Crystal, Symmetry, Case, Method, Average bond length from As to its 8 closest atoms [Å]
ordered MnAs0.5P0.5, "Pmc21, No. 26", 3 + 3 superlattice, GGA-PBEsol, 2.517